compound & space group & case & method & azimuthally averaged tensile surface stress [N/m] \\
\hline
MgCd4S5 & R3m & (11-20) surface, ending in MgCd4S5 over MgCd4S5 & r²SCAN+rVV10 & 0.1 \\